DFT results

Q: What does r²SCAN give for a Ga atom (bonded to 5 O; 3.19 Å from the defect) at an O vacancy (charge +2; the missing O was bonded to 4 Ga; nearest metals Ga at 2.0 Å, Ga at 2.1 Å, Ga at 2.5 Å, Ga at 2.7 Å and Ga at 3.1 Å) in am-Ga2O3 (remark: not checked against measurements; a learned potential made the glass; without the cell's charged background, about 0.2 eV higher per unit of positive charge; with the core hole its sign may differ)?
A: The initial-state Ga 1s binding-energy shift (relative to its element's mean in the defect-free film) is 0.11 eV and the initial-state Ga 1s binding-energy shift (relative to the same atom without the defect) is 0.10 eV.

Task: estimate the r²SCAN result for a Ga atom (bonded to 4 O; 2.53 Å from the defect) at an O vacancy (charge +2; the missing O was bonded to 3 Ga; nearest metals Ga at 2.5 Å, Ga at 3.3 Å, Zn at 3.3 Å, Zn at 3.4 Å and Ga at 3.5 Å) in a-GaZnO (Ga:Zn = 2:1) (remark: not checked against measurements; a learned potential made the glass; includes a lasting rearrangement of the glass; without the cell's charged background, about 0.2 eV higher per unit of positive charge; with the core hole its sign may differ).
Answer: initial-state Ga 1s binding-energy shift (relative to its element's mean in the defect-free film) 0.30 eV and initial-state Ga 1s binding-energy shift (relative to the same atom without the defect) 0.31 eV

Task: estimate the r²SCAN result for a Ga atom (bonded to 6 O; to 5 O without the defect; 2.31 Å from the defect) at interstitial H (charge +1; as a hydroxyl; nearest metals Ga at 2.3 Å, Zn at 2.3 Å, Ga at 2.6 Å, Ga at 2.7 Å and Ga at 2.8 Å) in a-GaZnO (Ga:Zn = 5:1) (remark: not checked against measurements; a learned potential made the glass; includes a lasting rearrangement of the glass; without the cell's charged background, about 0.2 eV higher per unit of positive charge; with the core hole its sign may differ).
Answer: initial-state Ga 1s binding-energy shift (relative to its element's mean in the defect-free film) 0.31 eV and initial-state Ga 1s binding-energy shift (relative to the same atom without the defect) 0.32 eV